Task: estimate the DFT (PBEsol) result for the (001) surface of Pd2Ni3 [Immm] (13.3 Å film).
Answer: work function 4.75 eV

Task: estimate the DFT (PBE) result for a neutral tellurium self-interstitial in ordered ZnSe0.5Te0.5 [P3m1] (supercell size: 36 atoms, reference: pure elements).
Answer: formation energy 2.30 eV